Compound	Symmetry	Case	Method	Remark	Result
hydroxylated monoclinic HfO2(-111), with 2.3 terminal OH, 2.3 bridging OH and 2.3 H2O per nm²	-	reaction O-H* + ZrCp(NMe2)3 → O-Zr(C5H5)(NMe2)2* + HNMe2 (first ligand exchange), 1.31 nm² cell	r2SCAN+rVV10	-	length of the new Zr-O bond in the product 2.29 Å
CH₃NH₂* dissociation to CH₃NH* and H* on Mo/Si-terminated t-MoSi₂(110)	-	-	rev-vdW-DF2	not checked against measurements	reaction energy (each species adsorbed separately) 0.15 eV
amorphous Ga-Zn oxide (Ga:Zn = 2:1)	-	O atom (bonded to 2 Ga and 1 Zn; 2.78 Å from the defect) at an O vacancy holding two H (charge +2; as one H on metal and a hydroxyl; the missing O was bonded to 2 Ga and 2 Zn; nearest metals Ga at 1.7 Å, Ga at 2.3 Å, Zn at 2.4 Å, Zn at 2.5 Å and Ga at 3.5 Å)	HSE06 on r2SCAN geometries	such values missed their lab check; a learned potential made the glass	quadrupole coupling C_Q of ¹⁷O 4.82 MHz
aqueous-phase rupture of the Si–O linkage by H₃PO₄ in tin silicate modeled as the cluster Si(OH)₃-OSn(OH)₃	-	3 extra explicit H2O, [etchant] = 1 M, associative pathway	PBE0-D3(BJ)/SMD//B3LYP-D4	this method missed its lab check; the change with temperature is unreliable; the metal has fewer neighbors than in many solids, so may react far more easily than its film; the metal may hold too few waters; forms with a further bridge, which can be much lower, were left out	log10 of the Eyring rate per bond in s⁻¹ (80 °C, 1 mol/L of etchant) 4.2; log10 of the Eyring rate per bond in s⁻¹ (160 °C, 1 mol/L of etchant) 5.7
zinc-blende GaAs	F4̄3m	Ta at the Ga position (Ta_Ga), 1×10²⁰ cm⁻³ of defects in the +2 charge state, neglecting phonon-carrier scattering	HSE06 (partly with r2SCAN force constants) + T-matrix and Boltzmann transport	the same calculation in r2SCAN missed its lab check on dopants that give free carriers; the defect's scattering is probably a little low; from a small supercell, whose images affect the defect strongly	reduction of the lattice thermal conductivity at 300 K 55 %; added thermal resistivity at 300 K 26 m K/kW
HfSiO₄/Si(001) interface	-	Si atom (bonded to 3 O at 1.60 to 1.65 Å and 1 Si at 2.39 Å; 1.3 Å from the defect's centre; 6.2 Å into the amorphous HfSiO4 from the interface) at an O vacancy (charge 0; 5.7 Å into the amorphous HfSiO4 from the interface) in a stack	r2SCAN ΔSCF on HSE06 geometries	atoms' shifts narrowly missed their lab check; one small model of the interface; the frozen core made Si's shifts 12% too large in test molecules; includes this model's interface dipole	core-level Si 2p binding-energy shift (relative to the mean line inside the Si without the defect) 2.55 eV
transition state of the gas-phase oxidative addition Ru(CH3)Cp(CO) + CH3CH2I → Ru(C2H5)(CH3)CpI(CO)	-	on the singlet surface	ωB97X-D3(BJ)	-	magnitude of the imaginary frequency 450 cm-1; total Hirshfeld charge on the first reactant's atoms -0.05 e
RuAl intermetallic	Pm3̄m	vanadium atoms randomly occupying aluminum lattice sites, 2.8 defects per 100 lattice sites, i.e. 6% of the Al sublattice, static lattice, directionally averaged	LDA + Kubo-Greenwood on PBEsol geometries	-	residual resistivity 12.0 μΩ cm; residual resistivity per defect concentration 4.2 μΩ cm per % of sites